Simulation summary

1. Cr_S in free-standing monolayer 2H-WS<sub>2</sub>: r²SCAN+rVV10+SOC (remark: such values missed their lab check) transition level above valence band (+1/0) 0.14 eV, transition level below conduction band (+1/0) 1.57 eV, transition level relative to the vacuum level (+1/0) -5.59 eV, transition level above valence band (0/-1) 1.24 eV, transition level below conduction band (0/-1) 0.47 eV, transition level relative to the vacuum level (0/-1) -4.48 eV
2. Al<sub>2</sub>O<sub>3</sub> (amorphous, 7.2 surface OH per nm²), C atom (in C12H33HfN4; bonded to 2 H, N and C; C-N 1.46 Å, C-C 1.53 Å; one of 3 alike) of reacted Hf(NEtMe)4 (turned into C12H33HfN4 (with H from the slab, on O)), at a coverage of 0.45/nm²: r²SCAN ΔSCF on r²SCAN+rVV10 geometries (remark: its lab check passed, but had no case like this; one small patch, and a learned potential made the glass; the surface is metastable, as it has a lower form; other products may be lower) core-level C 1s binding energy (from the vacuum level of the adsorbate-free surface, calibrated to one measured line) 290.79 eV
3. the reaction TiI4* + SiH3* → TiI3* + SiH3I* on Si/Ti-terminated Ti5Si3(0001): optB88-vdW//rev-vdW-DF2 (remark: the same calculation in rev-vdW-DF2 missed its lab check; its magnetic state may differ from rev-vdW-DF2's; the program warned about an electronic state) activation barrier from the separately adsorbed reactants 1.10 eV
4. SiF<sub>4</sub> on clean CoSi<sub>2</sub>(111) with a Si-Co-Si trilayer termination, intact molecule, surface coverage 0.91 nm^-2: r²SCAN+rVV10 (remark: not checked against measurements; at best metastable, as a reacted form is lower in r2SCAN+rVV10) adsorption energy (negative if bound) -0.25 eV